tetragonal NaBa$_2$CuO$_4$ (space group I4/mmm, no. 139)
functional: r²SCAN+rVV10
calculated Kane energy at the minimum direct band gap: 0.00 eV

monoclinic AsTeI (space group P2$_1$/m, no. 11), gap: HSE06, wavelength: 589, thickness: 500
functional: r²SCAN+D4
calculated Kane energy at the minimum direct band gap: 1.27 eV

monoclinic Ba(N$_3$)Cl (space group P2$_1$/m, no. 11), gap: HSE06, wavelength: 589, thickness: 500
functional: r²SCAN+rVV10
calculated Kane energy at the minimum direct band gap: 1.26 eV

brizziite (sodium metaantimonate), gap: HSE06, wavelength: 589, thickness: 500
functional: r2SCAN
calculated Kane energy at the minimum direct band gap: 0.00 eV

Li4CdP2 (space group R3m)
functional: r²SCAN+rVV10
calculated Kane energy at the minimum direct band gap: 2.43 eV
calculated absorption onset relative to the band gap: 0.14 eV

rhombohedral As$_3$Se$_4$I (space group R3m, no. 160), gap: HSE06, wavelength: 589, thickness: 100
functional: PBE+D3
calculated Kane energy at the minimum direct band gap: 0.32 eV

Mo3Se2S4 (space group Amm2)
functional: r²SCAN+rVV10
calculated Kane energy at the minimum direct band gap: 2.40 eV

BaZnAsH (space group P3m1)
functional: r2SCAN
calculated Kane energy at the minimum direct band gap: 0.53 eV
calculated absorption onset relative to the band gap: 0.20 eV

RbSnF3 (space group Pmmn)
functional: r²SCAN+rVV10
calculated Kane energy at the minimum direct band gap: 2.95 eV

rhombohedral Ag$_6$SbAsS$_6$ (space group R3, no. 146)
functional: r2SCAN
calculated Kane energy at the minimum direct band gap: 0.14 eV

monoclinic Be(BF$_4$)F (space group Cc, no. 9), gap: HSE06, wavelength: 150, thickness: 500
functional: r²SCAN+rVV10
calculated Kane energy at the minimum direct band gap: 0.11 eV

Si3Cl4F4 (space group P1)
functional: r²SCAN+rVV10
calculated Kane energy at the minimum direct band gap: 2.05 eV

rhombohedral LuAl$_3$O$_6$ (space group R3, no. 146)
functional: r2SCAN
calculated Kane energy at the minimum direct band gap: 2.74 eV

delafossite-type copper tantalum nitride
functional: r²SCAN+rVV10
calculated Kane energy at the minimum direct band gap: 1.74 eV

rhombohedral Hg$_2$In$_4$SeS$_7$ (space group R3m, no. 160), gap: HSE06, wavelength: 589, thickness: 500
functional: r2SCAN
calculated Kane energy at the minimum direct band gap: 1.94 eV

monoclinic Si$_2$P$_4$O$_3$F$_2$ (space group C2, no. 5)
functional: r²SCAN+rVV10
calculated Kane energy at the minimum direct band gap: 2.41 eV

orthorhombic InAlSiO$_4$ (space group Pna2$_1$, no. 33)
functional: r2SCAN
calculated Kane energy at the minimum direct band gap: 1.96 eV

rhombohedral TlSbO$_3$ (space group R-3, no. 148)
functional: r2SCAN
calculated Kane energy at the minimum direct band gap: 1.86 eV
calculated absorption onset relative to the band gap: 0.05 eV

rhombohedral ScIn$_3$Br$_6$ (space group R-3, no. 148), gap: HSE06, wavelength: 589, thickness: 500
functional: r2SCAN
calculated Kane energy at the minimum direct band gap: 0.00 eV

tetragonal dipotassium hexaiodoplatinate (K$_2$PtI$_6$) (space group I4/m, no. 87)
functional: r²SCAN+rVV10
calculated Kane energy at the minimum direct band gap: 1.66 eV
calculated absorption onset relative to the band gap: 0.13 eV

hexagonal KSnSb (space group P6$_3$mc, no. 186)
functional: r²SCAN+rVV10
calculated Kane energy at the minimum direct band gap: 1.64 eV
calculated absorption onset relative to the band gap: 0.69 eV

orthorhombic uranyl dibromide (UO$_2$Br$_2$) (space group Cmmm, no. 65)
functional: r²SCAN+rVV10
calculated Kane energy at the minimum direct band gap: 0.00 eV

rhombohedral ScGaP$_2$ (space group R3m, no. 160)
functional: r2SCAN
calculated Kane energy at the minimum direct band gap: 0.01 eV

tetragonal caesium tetrachlorogallate (CsGaCl$_4$) (space group I4$_1$/a, no. 88), gap: HSE06, wavelength: 589, thickness: 500
functional: r²SCAN+rVV10
calculated Kane energy at the minimum direct band gap: 1.10 eV

rock-salt germanium(II) telluride
functional: r2SCAN
calculated Kane energy at the minimum direct band gap: 13.12 eV
calculated absorption onset relative to the band gap: 0.01 eV

rhombohedral SrGaAsO (space group R3m, no. 160)
functional: r2SCAN
calculated Kane energy at the minimum direct band gap: 13.47 eV

monoclinic As$_2$P$_2$S$_4$ (space group C2/c, no. 15)
functional: r2SCAN
calculated Kane energy at the minimum direct band gap: 0.35 eV

orthorhombic RbInClF$_3$ (space group Cmcm, no. 63)
functional: r2SCAN
calculated Kane energy at the minimum direct band gap: 0.20 eV

tetragonal K$_2$AgPS$_4$ (space group I-4, no. 82), gap: HSE06, wavelength: 1064, thickness: 500
functional: r2SCAN
calculated Kane energy at the minimum direct band gap: 0.18 eV

tetragonal CsBrF (space group I4/mmm, no. 139)
functional: r²SCAN+rVV10
calculated Kane energy at the minimum direct band gap: 0.03 eV

monoclinic Sb$_2$SiS$_2$F$_6$ (space group C2, no. 5)
functional: r²SCAN+rVV10
calculated Kane energy at the minimum direct band gap: 0.10 eV

hexagonal NaNbO$_2$ (space group P6$_3$/mmc, no. 194)
functional: r²SCAN+rVV10
calculated Kane energy at the minimum direct band gap: 2.63 eV